First-principles data

| Crystal | Symmetry | Case | Functional | Result |
|---|---|---|---|---|
| cubic ZrCoNiIn | No. 216 | - | BEEF-vdW | magnetic moment 0.3 μB/atom |
| tetragonal VCo₃Ga₂ | No. 123 | (110) slab, film 11.4 angstroms in thickness | vdW-DF2 | density of states within about 0.2 eV of the Fermi level 0.827 states/eV per atom |
| tetragonal BaLaTi₂O₆ | No. 123 | neutral Ti vacancy, 30-site supercell | HSE06 | density of states within about 0.4 eV of the Fermi level 0.292 states/eV per atom |
| hexagonal VNiGa | No. 187 | (112̄0) slab, film 4.1 angstroms in thickness | MACE-MPA-0 (machine-learned potential) | surface energy 1.7 J/m2 |